Simulation summary

According to PBEsol (partly with r2SCAN force constants) + T-matrix and Boltzmann transport, a F-for-N substitution (F_N) in BN (F-43m) (defect charge +2, conc. 1E20 cm-3, temp. 300 K, relaxation-time approx., w/o free-carrier scattering) (remark: the same calculation in r2SCAN missed its lab check on dopants that give free carriers; the defect's scattering is probably a little low) has a phonon frequency at 50% cumulative lattice thermal conductivity of 9.3 THz and a phonon MFP Λ at κ_cum/κL = 50% of 190 nm. At the PBEsol (partly with r2SCAN force constants) + T-matrix and Boltzmann transport level, a substitutional Se dopant (Se_Ge) in Ge (charge state +1, 1 unpaired electron, free-carrier scattering neglected, defect concentration 1 × 10²⁰ cm⁻³, T = 300 K, RTA) (remark: the same calculation in r2SCAN missed its lab check on dopants that give free carriers; leaves out scattering by the defect's spin or reorientation; from a small supercell, whose images affect the defect strongly; the host's gap nearly or wholly closes in this functional; sensitive to a small gap between the defect's levels) shows a phonon frequency at 50% cumulative lattice thermal conductivity of 1.0 THz and a phonon MFP Λ at κ_cum/κL = 50% of 580 nm. At the PBEsol (partly with r2SCAN force constants) + T-matrix and Boltzmann transport level, As in an interstitial position (As_i) in β-SiC (defect charge +5, conc. 1E20 cm-3, temp. 300 K, relaxation-time approx., w/o free-carrier scattering) (remark: the same calculation in r2SCAN missed its lab check on dopants that give free carriers; the defect's scattering is probably a little low; may not be converged in the phonon mesh) shows a phonon frequency at 50% cumulative lattice thermal conductivity of 1.8 THz and a phonon MFP Λ at κ_cum/κL = 50% of 3000 nm. According to HSE06 (partly with r2SCAN force constants) + T-matrix and Boltzmann transport, Na in an interstitial position (Na_i) in AlN (defect charge +1, conc. 1E20 cm-3, temp. 300 K, relaxation-time approx., w/o free-carrier scattering) (remark: the same calculation in r2SCAN missed its lab check on dopants that give free carriers; the defect's scattering is probably a little low) has a phonon frequency at 50% cumulative lattice thermal conductivity of 3.8 THz and a phonon MFP Λ at κ_cum/κL = 50% of 540 nm.